| crystal | case | theory | remark | binding energy (positive if bound) relative to interstitial H 6.6 Å into the Si0.75Ge0.25 (Fermi level at the VBM of Si0.75Ge0.25) [eV] | binding energy (positive if bound) relative to interstitial H 6.6 Å into the Si0.75Ge0.25 (Fermi level at mid-gap of Si0.75Ge0.25) [eV] | binding energy (positive if bound) relative to interstitial H 6.6 Å into the Si0.75Ge0.25 (Fermi level at the CBM of Si0.75Ge0.25) [eV] |
|---|---|---|---|---|---|---|
| Si dangling bond (backed by two Si and one Ge) with added H near the interface of HfO2/SiO2 on Si0.75Ge0.25(001) strained to Si | 0.5 Å from interface 1 into the Si₀.₇₅Ge₀.₂₅, whose upper (001) face abuts SiO₂ | DFT-r2SCAN | one site in one model; a lower structure may be missing; the same calculation in HSE06 missed its lab check | 2.38 | 2.66 | 2.17 |